Within r²SCAN+D3(BJ), Hf2S2Se4Ta (space group P3m1, #156) is found to have a density of 7.315 g/cc, a mean nearest-neighbor separation of 2.585 angstrom, a unit-cell edge length a of 3.625 angstrom, a cell parameter along the c axis of 18.31 angstrom and an average distance from the Ta site to its 6 nearest neighbors of 2.568 angstrom.
ordered Mg0.5Cd0.5S (space group R3m, #160) (uniaxial [0001] strain of -0.5%) was studied in TASK, where its theoretical band gap Eg equals 3.57 eV.
Within GGA-PBEsol, CuTi3 (space group Pm-3n, #223) (fixed Ti3Au cell) (remark: without LO-TO splitting) is found to have a highest phonon wavenumber at q = 0 (without LO–TO splitting) of 286 cm^-1.
Within SevenNet-l3i5 (machine-learned potential), HfNi3Zr2 (space group P4/mmm, #123) is found to have a maximum zone-centre vibrational frequency of the computational cell of 197.9 cm^-1.